First-principles data

Y3Se2 (10-11) surface (space group R-3c), 8.5 Å thick layer by GGA-PBEsol -> electronic density of states near the Fermi level (within about 0.2 eV) 0.856 states/eV per atom
CoNi5 (space group P2/m), (001) surface, 12.0 Å film by MACE-MPA-0 (machine-learned potential) -> specific surface energy 2.13 J/m²